PBEsol gives potassium lanthanum sulfide (KLaS2) in R-3m a formation energy of -1.9 eV/atom.